First-principles data

According to r²SCAN, W₂OsB₂ (#65) (no spin) has a modulus of rigidity (G) of 146 GPa and a Young modulus of 385 GPa.